Simulation summary

SiO₂ glass with six Si atoms per OH group (represented by Si₃₆O₇₅H₆), reaction Si-OH + H2O → Si-OH + H2O of one molecule with one Si-OH bond, for a representative 1.6 Å bond between the Si under attack (bound to 4 O) and the leaving-group O (bound to 1 H and 1 Si, bond angle 126°)
functional: r2SCAN+rVV10
remark: barely checked against measurements; the glass is a bond-switching model; probably about 0.2 eV too low, to judge by coupled cluster on molecules
transition-state energy relative to the gas-phase molecule and pristine glass: 0.81 eV

wurtzite Al0.75Sc0.25N with Y on 8.33% of the cation sites, (0001) film at +2% biaxial strain, one quasi-random Al32Sc12Y4N48 cell
functional: LDA
remark: the same calculation in r2SCAN+rVV10 missed its lab check
piezoelectric coupling coefficient k_t^2: 31.5 %

the reaction CH2CO* → CH2C* + O* on Mo(111)
functional: RPBE//rev-vdW-DF2
E_a from the adsorbed reactant: 0.77 eV
apparent activation barrier, referenced to the gas-phase reactant: -1.12 eV

an extra F atom in amorphous Ta2N, mean over cells, without zero-point energy
functional: r²SCAN
remark: not checked against measurements; a cell of the glass isn't fully settled; a most stable site has a host atom moved to another place, and a lower one may have been missed; for H in metallic glasses such barriers are mostly above the measured ones; a learned potential made the glass
energy barrier to diffusion E_diff: 2.81 eV

F interstitial in amorphous In-Ga-Zn-O (In:Ga:Zn = 3:1:1), fluoride site at q = -1, F–In bond lengths 2.24, 2.43 and 2.49 Å, E_F at the CBM, referenced to ½F₂
functional: DD-PBE0
remark: a learned potential made the glass; not checked against measurements; one site in one model
defect formation energy, q = -1: -3.28 eV

hydroxylated m-HfO₂(-111) with 2.3 terminal and 2.3 bridging OH groups per nm², reaction Mo(CO)6 → Mo(CO)5* + CO (neutral ligand's displacement), slab model with a 1.31 nm² lateral cell
functional: ωB97M-V//r2SCAN+rVV10
remark: not checked against measurements
energy of the separated products relative to the separated reactants: -0.25 eV
energy of reaction from isolated reactants to adsorbed products, before any product desorbs: -0.57 eV
desorption energy of the volatile product: 0.33 eV

bare W(110) slab, inhibitor layer of butylamine (bound by BuNH2 → C4H10N* + ½ H2), 1.48 nm² of surface per supercell
functional: r2SCAN+rVV10
remark: this method missed its lab check on layers' densities and losses; this form may be reached only by further steps
incremental reaction energy per molecule from 4 to 4.7 molecules per nm²: -1.37 eV
incremental reaction energy per molecule from 4.7 to 5.4 molecules per nm²: -1.46 eV
incremental reaction energy per molecule from 5.4 to 6.1 molecules per nm²: -0.90 eV
incremental reaction energy per molecule from 6.1 to 6.7 molecules per nm²: 1.07 eV

O-precovered Ru(0001) (0.25 ML, hcp sites, 2×2), surface Ru atom (bonded to 9 Ru, and to N of the adsorbate; 1.2 Å below the adsorbate-free surface's top heavy atom) beside intact adsorbed NH3, surface coverage 0.99 nm⁻²
functional: r2SCAN on r2SCAN+rVV10 geometries
Q_Bader of Ru (ground state): 0.14 e
Bader charge on core-ionised Ru, counting the hole's positive charge: -0.17 e

H-covered Si(001)-2×1, with its top two layers of Ge, reaction H* + H* → H2(g) (recombinative desorption; both atoms leave one Ge atom) with both atoms from the first of two neighbouring top atoms that aren't dimerised (GeH-H and GeH-H), slab model with a 2.36 nm² lateral cell
functional: ωB97M-V//r2SCAN+rVV10
remark: r2SCAN+rVV10 missed its lab check on barriers
activation energy E_a: 1.82 eV
barrier for the back reaction of the adsorbed products: 0.62 eV

Ti-substituted Pca2₁ Hf₀.₅Zr₀.₅O₂, 18.8% of cation sites, 0 GPa, Hf₁₃Zr₁₃Ti₆O₆₄ quasirandom supercell, single configuration
functional: HSE06
remark: not checked against measurements
direction-averaged optical permittivity: 4.72

Ge–Ge bond oxidation in Ge(GeH₃)₂(OH)-GeH₃ (a germanium cluster model) by H₂O₂ in aqueous solution, etchant conc. 1 M, single-step oxidation, 3 added explicit H₂O
functional: r2SCAN-D4/SMD//B3LYP-D4
remark: this method missed its lab check; the change with temperature is unreliable; B3LYP-D4 and ωB97M-V disagree, so the saddle may be misplaced; ωB97M-V's barriers for Ge and SiGe are far above those from measured etch rates
log10 of the per-bond transition state theory rate in s⁻¹ at 80 °C in 1 M etchant: -2.0

amorphous Si3N4 with 4.3 NH2 and 4.3 NH per nm², tricarbonyl(2,3-dimethylbutadiene)ruthenium adsorbed on a full inhibitor layer of acetic acid (bound by AcOH + NH2* → C2H3O2* + NH3; 4.3 per nm²), 1.16 nm² cell, gas at 10 Pa
functional: transition-state theory on r2SCAN+rVV10
remark: not checked against measurements; one patch of a glass that a learned potential made; the slab has a lower form; with estimated vibrations
log10 θ_mol,eq (fractional, non-reactive) at 250 °C: -8.3

missing oxygen atom in amorphous In-Ga-Zn oxide with In, Ga and Zn in the atomic ratio 1:1:4, Fermi level at the conduction band edge, relative to ½O₂
functional: r²SCAN
remark: a learned potential made the glass; not checked against measurements
σ(E_f) over sites, q = +2: 0.60 eV

T-phase (P42/nmc) Hf₀.₅Zr₀.₅O₂ (110) film with 6 layers of metal ions and vacuum on both sides, indices in the a, b, c = 3.6, 3.6, 5.2 Å setting, Hf/Zr alternating plane by plane, after adsorption of 1 NH₃ per side per 26 Å² cell
functional: one-shot HSE06 on r2SCAN+rVV10 orbitals and geometries
remark: not checked against measurements; it may have no barrier to the lower form; sensitive to the arrangement of H; only metastable; the k-mesh can miss a band edge
E_vac − E_CBM(bulk) averaged over both faces: 1.39 eV

solid W(C8H10NO)2O2 (C8H10NO has SMILES CC(C)([O-])c1ccccn1), orthorhombic molecular crystal in Pbca with 8 formula units in the unit cell
functional: r2SCAN+rVV10//rev-vdW-DF2
remark: the same calculation in rev-vdW-DF2 missed its lab check on differences between like compounds
energy of sublimation in the static-lattice approximation: 183.7 kJ/mol
subl. enthalpy (298 K, ΔE_static − 2RT approximation): 178.8 kJ/mol

gaseous SnF3(OMe2), name: (dimethyl ether)trifluorotin
functional: ωB97M-V//ωB97X-D3(BJ)
remark: not checked against measurements
AEA (anion consists of loosely bound fragments): 3.78 eV